{"compound": "triclinic ordered Ti0.5Hf0.5SnO4", "space_group": "P-1", "method": "LDA+U", "calculated Eg^dir [eV]": 2.245}
{"compound": "trigonal HfSe2 (hafnium diselenide)", "space_group": "P-3m1", "system": "in the HfS2 lattice", "method": "r2SCAN+rVV10", "remark": "without LO-TO splitting", "maximum zone-center phonon frequency (no LO-TO splitting) [cm^-1]": 239}